First-principles data

At the r2SCAN with HSE06's shift level, amorphous Sb20Ge15Se65 (remark: a learned potential made the glass; this method failed a lab check: Tauc gap, between like materials) shows a calculated optical band gap (Tauc) of 1.60 eV.

According to r2SCAN with HSE06's shift, Ge0.43Sb0.07Se0.5 glass (remark: a learned potential made the glass; this method failed a lab check: Tauc gap, between like materials) has a calculated optical band gap (Tauc) of 0.588 eV.

At the HSE06 hybrid DFT level, Ge0.115Si0.13As0.24Se0.515 glass (remark: a learned potential made the glass) shows a calculated band gap E_g excluding band-tail states of 2.33 eV.

According to r2SCAN meta-GGA, non-crystalline Fe0.88B0.12 (remark: a learned potential made the glass) has a mass density of 7.460 g/cm3, a ⟨CN⟩ of 12.3, a mean nearest-neighbour bond distance of 2.516 Å and a formation energy of 0.0919 eV per atom.

According to r2SCAN meta-GGA, Zr0.5W0.15B0.2N0.15 glass (remark: a learned potential made the glass) has a mass density of 8.131 g/cm3, a ⟨CN⟩ of 10.9, a mean nearest-neighbour bond distance of 2.811 Å and a formation energy of -0.570 eV per atom.

At the r2SCAN meta-GGA level, amorphous Fe54B32Co14 (remark: a learned potential made the glass) shows a mass density of 7.270 g/cm3, a ⟨CN⟩ of 11.9, a mean nearest-neighbour bond distance of 2.389 Å and a formation energy of -0.0278 eV per atom.

According to r2SCAN with HSE06's shift, Si–Te–S glass (30 at.% Si, 50 at.% Te and 20 at.% S) (remark: a learned potential made the glass) has an index of refraction (n) for 1550 nm light of 2.659.

At the r2SCAN+rVV10 level, Si0.3N0.25O0.1H0.35 glass (mass density 2.206 g cm⁻³) (remark: a learned potential made the glass) shows an E of 78.3 GPa, a mean nearest-neighbour bond distance of 1.723 Å, a formation energy of -0.925 eV per atom and a hydrostatic pressure P of 2.3 GPa.

At the r2SCAN+rVV10 level, Si0.5B0.35Al0.15O1.75 glass (remark: a learned potential made the glass) shows a mass density of 2.149 g/cm3, an E of 55.8 GPa, an average cation coordination of 3.66, a mean nearest-neighbour bond distance of 1.566 Å and a formation energy of -2.83 eV per atom.

At the r2SCAN with HSE06's shift level, As0.17Se0.63S0.2 glass (remark: a learned potential made the glass) shows an index of refraction (n) for 1550 nm light of 2.602.

According to r2SCAN meta-GGA, Hf0.7Zr0.19Nb0.11O2.055 glass (remark: a learned potential made the glass) has a zero-frequency dielectric constant of 22.2.

At the HSE06 hybrid DFT level, Ga0.115Ge0.22As0.24S0.425 glass (remark: a learned potential made the glass) shows a calculated band gap E_g excluding band-tail states of 2.09 eV.

At the r2SCAN with HSE06's shift level, HfLuSiOxNy glass (Hf:Lu:Si = 55:40:5, O:N = 50:50) (remark: a learned potential made the glass) shows a calculated optical band gap (Tauc) of 3.29 eV and an index of refraction (n) for 633 nm light of 2.360.

At the r2SCAN with HSE06's shift level, Si0.5Al0.29Y0.21O1.75 glass (remark: a learned potential made the glass) shows a calculated optical band gap (Tauc) of 6.51 eV and an index of refraction (n) for 633 nm light of 1.658.

According to r2SCAN meta-GGA, Zn0.74Si0.14In0.12O1.2 glass (remark: a learned potential made the glass) has a zero-frequency dielectric constant of 11.6.

According to r2SCAN meta-GGA, non-crystalline Zr–B (80 at.% Zr and 20 at.% B) (remark: a learned potential made the glass) has a mass density of 6.299 g/cm3, a ⟨CN⟩ of 11.7, a mean nearest-neighbour bond distance of 3.024 Å and a formation energy of -0.0911 eV per atom.